| Crystal | Space group | Method | Volume [Å³ per atom] |
|---|---|---|---|
| Mg5ZnS2Se2Te2 | P1, No. 1 | r²SCAN | 26.5 |
| ScGaAl2N4 | P-42m, No. 111 | PBEsol | 11.6 |